HSE06 predicts that BeAs2 (beryllium arsenide) in C2/c, monoclinic has a calculated widest gap in the density of states around EF of 1.061 eV and a calculated HOMO-LUMO energy gap ΔEHL of 1.061 eV. HSE06 gives an Au atom occupying a Be lattice site (Au_Be) in NaLiBe2P2 (sodium lithium beryllium phosphide) in P-3m1, trigonal (1 out of 8) a calculated widest gap in the density of states around EF of 1.017 eV and a calculated HOMO-LUMO energy gap ΔEHL of 0.000 eV.